Calculated properties

With PBE0-D3(BJ)//ωB97X-D3(BJ), we obtain for the gas-phase dissociative electron attachment e⁻ + CoCl(tmeda) → Co(tmeda)⁻ (as loosely held pieces) + Cl (tmeda: tetramethylethylenediamine) (remark: not checked against measurements) a thermochemical threshold at 0 K of 4.87 eV.
Calculations on the gas-phase dissociative ionization e⁻ + AsHMe → AsMe⁺ + H + 2 e⁻ with ωB97M-V//ωB97X-D3(BJ) (remark: not checked against measurements) yield a thermochemical threshold at 0 K of 11.35 eV.
Calculations on the gas-phase dissociative electron attachment e⁻ + Ru(CO)(NH3) → Ru(NH3)⁻ (as loosely held pieces) + CO with r²SCAN-D4//ωB97X-D3(BJ) (remark: not checked against measurements) yield a thermochemical threshold at 0 K of 2.58 eV.
With CCSD(T)//ωB97X-D3(BJ), we obtain for the gas-phase reaction e + InHBr2 → InHBr + Br⁺ + 2e (remark: not checked against measurements) a thermochemical threshold at 0 K of 15.07 eV.
With CCSD(T)//ωB97X-D3(BJ), we obtain for the formation of the SnI2⁺/Cl⁻ ion pair (cation rearranged) in electron collisions with free SnClI2 molecules (remark: not checked against measurements) a thermochemical threshold at 0 K of 7.28 eV.
Calculations on the loss of Br⁻ from ZrOBr on gas-phase electron attachment to leave neutral ZrO with r²SCAN-D4//ωB97X-D3(BJ) (remark: not checked against measurements; a ground state's spin is unsure) yield a thermochemical threshold at 0 K of 1.01 eV.
With B2GP-PLYP-D3(BJ)//ωB97X-D3(BJ), we obtain for the O-loss channel forming VCl2⁻ in DEA to gaseous VOCl2 (remark: not checked against measurements) a thermochemical threshold at 0 K of 4.62 eV.
With PBE0-D3(BJ)//ωB97X-D3(BJ), we obtain for the gas-phase dissociative electron attachment e⁻ + ReO2Me → Re(O)Me + O⁻ (remark: not checked against measurements) a thermochemical threshold at 0 K of 5.36 eV.
With B2GP-PLYP-D3(BJ)//ωB97X-D3(BJ), we obtain for the gas-phase dissociative ionization e⁻ + Se(NMe2)(OH) → Se(NMe2) + OH⁺ + 2 e⁻ (remark: not checked against measurements) a thermochemical threshold at 0 K of 15.45 eV.
With ωB97M-V//ωB97X-D3(BJ), we obtain for H-atom loss on electron ionization of gaseous B(O)H (products: BO⁺ + H + 2 e⁻) (remark: not checked against measurements) a thermochemical threshold at 0 K of 17.82 eV.
Calculations on Cl-atom loss on electron ionization of gaseous IrCl3Br (products: IrCl2Br⁺ + Cl + 2 e⁻) with r²SCAN-D4//ωB97X-D3(BJ) (remark: not checked against measurements; a ground state's spin is unsure) yield a thermochemical threshold at 0 K of 11.72 eV.
With B2GP-PLYP-D3(BJ)//ωB97X-D3(BJ), we obtain for the gas-phase ion-pair formation e⁻ + Si(OH)(OEt)3 → Si(OH)(OEt)2⁺ + OEt⁻ + e⁻ (remark: not checked against measurements) a thermochemical threshold at 0 K of 9.68 eV.
With B2GP-PLYP-D3(BJ)//ωB97X-D3(BJ), we obtain for the gas-phase ion-pair dissociation e⁻ + ReOF2 → ReOF⁺ + F⁻ + e⁻ (remark: not checked against measurements) a thermochemical threshold at 0 K of 11.35 eV.
With CCSD(T)//ωB97X-D3(BJ), we obtain for the gas-phase dissociative ionization e⁻ + AlMe2(vinyl) → AlMe(vinyl) + CH3⁺ + 2 e⁻ (remark: not checked against measurements) a thermochemical threshold at 0 K of 13.37 eV.
With r²SCAN-D4//ωB97X-D3(BJ), we obtain for the gas-phase dissociative electron attachment e⁻ + HNEt2 → CH3CH2NHCH2⁻ + CH3 (parent molecule: diethylamine) (remark: not checked against measurements) a thermochemical threshold at 0 K of 3.63 eV.
Calculations on the CN⁺ + CH2 + 2e⁻ channel in electron ionization of gas-phase CH2CN (parent molecule: cyanomethyl radical) with ωB97M-V//ωB97X-D3(BJ) (remark: not checked against measurements) yield a thermochemical threshold at 0 K of 20.01 eV.
With CCSD(T)//ωB97X-D3(BJ), we obtain for the gas-phase dissociative electron attachment e⁻ + ZrH2Cl2 → ZrH2Cl + Cl⁻ (remark: not checked against measurements; a structure keeps a stray imaginary mode) a thermochemical threshold at 0 K of 1.70 eV.
With CCSD(T)//ωB97X-D3(BJ), we obtain for the gas-phase dissociative electron attachment e⁻ + PEt2 → PEt + C2H5⁻ (remark: not checked against measurements) a thermochemical threshold at 0 K of 2.99 eV.
Calculations on the gas-phase dissociative electron attachment e⁻ + As(OH) → As⁻ + OH with CCSD(T)//ωB97X-D3(BJ) (remark: not checked against measurements) yield a thermochemical threshold at 0 K of 2.41 eV.
With PBE0-D3(BJ)//ωB97X-D3(BJ), we obtain for the gas-phase ion-pair formation e⁻ + GeCl(OH) → Ge(OH)⁺ + Cl⁻ + e⁻ (remark: not checked against measurements) a thermochemical threshold at 0 K of 7.68 eV.
With PBE0-D3(BJ)//ωB97X-D3(BJ), we obtain for the gas-phase dissociative electron attachment e⁻ + Li(dmae) → Li + dmae⁻ (dmae: 2-dimethylaminoethoxo) (remark: not checked against measurements) a thermochemical threshold at 0 K of 2.36 eV.
Calculations on the EI fragmentation SiBr + e⁻ → Br⁺ + Si + 2e⁻ in the gas phase with CCSD(T)//ωB97X-D3(BJ) (remark: not checked against measurements) yield a thermochemical threshold at 0 K of 15.34 eV.
Calculations on the gas-phase reaction e + RuBr3 → RuBr2 + Br⁺ + 2e with r²SCAN-D4//ωB97X-D3(BJ) (remark: not checked against measurements) yield a thermochemical threshold at 0 K of 14.20 eV.
Calculations on the gas-phase dissociative electron attachment e⁻ + ZnCl(OAc) → Zn(OAc)⁻ (rearranged) + Cl with PBE0-D3(BJ)//ωB97X-D3(BJ) (remark: not checked against measurements) yield a thermochemical threshold at 0 K of 2.64 eV.